Simulation summary

1. GeSiO4 in Pc, no. 7, (0 1 0)-oriented surface, film 14.3 angstroms in thickness: DFT-PBE surface energy 1.4 J/m²
2. beta-MnNi, (1 1 0)-oriented surface, film 4.1 angstroms in thickness: DFT-PBEsol work function 4.5 eV
3. CuPt-ordered AlInP2 in R3m, no. 160, neutral indium vacancy (V_In), supercell size: 28 atoms, reference: pure elements: MACE-MPA-0+D3(BJ) (machine-learned potential) defect formation energy 2.8 eV
4. BaCsI3 in Pnma, no. 62, (0 0 1)-oriented surface, film 10.1 angstroms in thickness: HSE06@PBE electron affinity 1.5 eV
5. IrSi in P213, no. 198, neutral silicon vacancy (V_Si), Ir-rich limit, 32-atom supercell: DFT-PBEsol (remark: doubtful) defect formation energy 1.2 eV
6. AgAl3 in P2/c: DFT-r2SCAN computed band gap 0.0 eV
7. Al8TiTa in P2/m, no. 10, boron dopant on an aluminum site (B_Al) (site 1 of 4), 1 in every 32 substituted: DFT-PBE lattice constant a 5.128 Å, lattice constant b 2.932 Å, lattice constant c 11.25 Å, mean distance from the doped site to its 12 nearest neighbours 2.938 Å, change in volume per atom -0.510 %
8. cubic diamond (C), (1 1 0)-oriented surface, H-passivated thin film, t = 18.9 Å: r²SCAN+D3(BJ)-ATM computed smallest direct gap 2.359 eV [observed: bulk C (diamond, Fd-3m): smallest direct gap 7.3 eV]
9. FeCoPd in I4mm, (100) surface, 4.2 Å film: EAM (force field) surface energy 1.9 J/m²
10. Zn4Sn2SiGeN8 in P1: DFT-PBEsol energy of formation -0.3 eV per atom
11. AlIrRuTi in Cmm2, no. 35, neutral antisite iridium on the titanium sublattice (Ir_Ti), biaxially strained by +3.6% in the (110) plane, cell of 32 atoms: DFT-PBEsol (remark: doubtful) net spin moment of the cell 0.366 μB, largest spin moment on one atom 0.088 μB
12. Nb2Hf in P-3m1, no. 164, (11-20)-oriented surface, film 7.1 angstroms in thickness: DFT-PBEsol mean distance to the nearest neighbour 2.794 Å, distance between the film's outermost nuclei 4.693 Å, shortest distance between two atoms 2.745 Å
13. TlMg2Ba in Fm-3m, no. 225: DFT-PBEsol density of states within about 0.4 eV of the Fermi level 0.422 states/eV per atom
14. hcp Y in P63/mmc, (10-10) surface, 12.5 Å film: DFT (LDA) density of states within about 0.2 eV of the Fermi level 1.982 states/eV per atom
15. AuPt3 in Pm-3m, no. 221: CHGNet 0.3.0 (machine-learned potential) energy of mixing from Pt and Au in the Fm-3m structure 33.02 meV/atom
16. RbBr in Pm-3m, no. 221, (1 1 0)-oriented surface, film 22.4 angstroms in thickness: DFT-r2SCAN (remark: doubtful: it includes the strain energy of another functional's geometry) surface energy 0.2 J/m²